Calculations on the gas-phase dissociative ionization e⁻ + GeMe3Cl → GeMe3 + Cl⁺ + 2 e⁻ with ωB97M-V//ωB97X-D3(BJ) (remark: not checked against measurements) yield a 0 K thermochemical threshold energy of 17.49 eV. With PBE0-D3(BJ)//ωB97X-D3(BJ), we obtain for the production of CF3⁻ plus TaF4 by dissociative attachment of a free electron to vapor-phase Ta(CF3)F4 (remark: not checked against measurements) a 0 K thermochemical threshold energy of 1.05 eV. With CCSD(T)//ωB97X-D3(BJ), we obtain for the gas-phase dissociative electron attachment e⁻ + TiCl3(SMe) → TiCl3 + SMe⁻ (remark: not checked against measurements; some of this molecule's thresholds have a large triples correction) a 0 K thermochemical threshold energy of 1.07 eV. With B2GP-PLYP-D3(BJ)//ωB97X-D3(BJ), we obtain for the TeBr + Br⁺ + 2e⁻ channel in the electron ionization of gas-phase TeBr2 (remark: not checked against measurements) a 0 K thermochemical threshold energy of 13.68 eV. With r2SCAN-D4//ωB97X-D3(BJ), we obtain for the gas-phase ion-pair formation e⁻ + GeCl(NMe2) → Ge(NMe2)⁺ + Cl⁻ + e⁻ (remark: not checked against measurements) a 0 K thermochemical threshold energy of 7.21 eV. With ωB97M-V//ωB97X-D3(BJ), we obtain for the gas-phase dissociative electron attachment e⁻ + InMe(OMe)2 → InMe(OMe) + OCH3⁻ (remark: not checked against measurements) a 0 K thermochemical threshold energy of 1.59 eV. Calculations on the gas-phase ion-pair formation e⁻ + TiCl3(NC4H8) → TiCl2(NC4H8)⁺ + Cl⁻ + e⁻ (ligand: pyrrolidino) with PBE0-D3(BJ)//ωB97X-D3(BJ) (remark: not checked against measurements) yield a 0 K thermochemical threshold energy of 8.02 eV. With r2SCAN-D4//ωB97X-D3(BJ), we obtain for the gas-phase ion-pair formation e⁻ + W(CO)5(CNMe) → W(CO)4(CNMe)⁻ + CO⁺ + e⁻ (CNMe: methyl isocyanide) (remark: not checked against measurements) a 0 K thermochemical threshold energy of 13.96 eV. Calculations on the gas-phase dissociative ionization e⁻ + ZrCpCl → ZrCp + Cl⁺ + 2 e⁻ with PBE0-D3(BJ)//ωB97X-D3(BJ) (remark: not checked against measurements; a ground state's spin is unsure) yield a 0 K thermochemical threshold energy of 18.44 eV. Calculations on the gas-phase dissociative electron attachment e⁻ + AlCl2(hfac) → AlCl2⁻ + hfac (hfac: hexafluoroacetylacetonato) with r2SCAN-D4//ωB97X-D3(BJ) (remark: not checked against measurements) yield a 0 K thermochemical threshold energy of 3.71 eV. With r2SCAN-D4//ωB97X-D3(BJ), we obtain for the polar dissociation of an isolated TeOF3 molecule to TeOF2⁺ and F⁻ by electron impact (remark: not checked against measurements) a 0 K thermochemical threshold energy of 9.75 eV. Calculations on the gas-phase dissociative ionization e⁻ + SiMe3(OH) → SiMe2(OH)⁺ + CH3 + 2 e⁻ with ωB97M-V//ωB97X-D3(BJ) (remark: not checked against measurements) yield a 0 K thermochemical threshold energy of 10.07 eV.